Simulation summary

Within PBE+D3(BJ), a two-dimensional crystal of PtCdSb$_3$ (space group I4mm) (2 monolayers) is found to have an energy of cleavage of 0.90 J/m2.
Within r²SCAN0, Bi$_3$SbTe$_6$ (space group Pm) (remark: doubtful: it includes the strain energy of another functional's geometry) is found to have a mixing energy relative to Bi$_2$Te$_3$ and Sb$_2$Te$_3$ in the R$\bar{3}$m structure of 1.680 meV atom⁻¹.
A sheet of Fe2PBr (space group P4mm) (1 layer) was studied in PBE+rVV10L, where its net magnetic moment μ equals 1.25 Bohr magnetons per atom.
Neutral $\mathrm{Va_{S}}$ (site 1 of 8) in VW$_2$NbS$_8$ (space group P3m1) (supercell size: 36 atoms) was studied in PBE+D3(BJ), where its N(E) within ~0.4 eV of E$_F$ equals 0.329 states/eV per atom, its spin polarization near the Fermi level equals -13.18 %, its total spin moment per cell equals 2.595 μ_B and its max. atomic spin moment m$_s$ equals 0.785 μ_B.
TiNbO$_4$ (100) (space group I$\bar{4}$m2) (5.9 Å thick) was studied in DFT (PBEsol), where its surface energy γ equals 0.81 J/m2.
Within r²SCAN+D3(BJ), cubic AlSb (110) (11.0 Å thick) is found to have an ionization potential (IP) of 5.06 eV. Experimentally, it has an ionisation energy of 5.22 eV (single crystal, (110) face, 2e+17 carriers per cm³, 300 K, p-type, photoemission threshold).
Within HSE06+D3(BJ), a sheet of BiSbSe3 (space group R3m) (1 layer) is found to have a calculated lowest direct band-gap energy E$_{dir}$ of 1.473 eV.
Within DFT (PBEsol), rutile-type SiO$_2$ (001) (8.0 Å thick) is found to have a mean nearest-neighbour distance of 1.695 angstrom, a distance between the top and bottom atomic planes of the slab of 6.962 angstrom and a minimum atomic pair distance r$_{min}$ of 1.661 angstrom.
Within PBEsol+D3(BJ), a two-dimensional crystal of InSbSTe$_2$ (space group R3m) (2 monolayers) is found to have an energy of cleavage of 0.65 J/m2.
A two-dimensional crystal of YCl was studied in DFT (PBE), where its cell length a equals 3.740 angstrom, its mean nearest-neighbour distance equals 2.781 angstrom, its thickness between the outermost atoms equals 6.350 angstrom and its average distance from Cl to its 3 nearest neighbors equals 2.781 angstrom.
Within PET-OMat-S (machine-learned potential), the (11-20) surface of CuPt-ordered InGaSb2 (space group R3m) (9.1 Å film) is found to have a surface energy γ of 0.36 J/m2.
The (11-20) facet of trigonal Nb2WCN2 (space group P3m1) (7.4-Å-thick slab) was studied in MACE-MPA-0 (machine-learned potential), where its surface energy γ equals 2.27 J/m2.